Computed values

Crystal & Symmetry & Case & Functional & Remark & Result \\
\hline
CoNi5Al & I4mm & on the lattice of CoCu5Al & r²SCAN & - & D(E) averaged from about 0.2 eV below to about 0.2 eV above E_F 1.110 states/eV per atom; spin polarization near E_F -70.00 %; largest single-site spin moment (m_max) 2.065 μB \\
IrMnO4 & #10 & biaxially strained by +2% in the (100) plane & r2SCAN+rVV10 & doubtful & D(E) averaged from about 0.2 eV below to about 0.2 eV above E_F 0.317 states/eV per atom; spin polarization near E_F 83.26 %; largest single-site spin moment (m_max) 2.912 μB; strain-induced change in total energy 9.737 meV atom⁻¹; average in-plane stress (tensile positive) 6.900 GPa \\